Simulation summary

one K adatom on unsupported graphene with a divacancy whose 4 edge carbons are replaced in alternation by N and O, where it lands | r²SCAN+rVV10 | Bader partial charge of potassium 0.89 e | Hirshfeld atomic spin moment, K 0.00 μB | total magnetisation 0 μB | minimum K–N distance 2.62 Å | minimum K–O distance 2.65 Å
one potassium atom on free-standing monolayer 1H-MoSe$_{2}$ with oxygen in place of one selenium of the upper face, where it lands from below | r²SCAN+rVV10 | Bader partial charge of potassium 0.89 e | minimum K–Se distance 3.19 Å
added K atom in a-Ru$_{50}$Ta$_{50}$, relaxed from the largest voids, mean over sites | r2SCAN meta-GGA (remark: a learned potential made the glass) | net Bader charge on K at the saddle point of the lowest-barrier jump 0.42 e | QTAIM atomic volume of K at the saddle point of the hop with the smallest migration barrier 12.9 Å3 | local moment on the K atom at the top of the lowest migration barrier 0.0 μB | first-neighbor distance of K at the saddle of the hop with the lowest activation energy 2.51 Å
K single atom on pristine 1T-phase PtS$_{2}$ monolayer, free-standing, where it lands | r²SCAN+rVV10 | Bader partial charge of potassium 0.89 e | minimum K–S distance 3.12 Å
one K atom on free-standing monolayer h-BN with a four-atom hole (one B and its three neighbours), where it lands | r²SCAN+rVV10 | Bader partial charge of potassium 0.85 e | Hirshfeld atomic spin moment, K 0.07 μB | total magnetisation 1 μB | minimum K–B distance 2.98 Å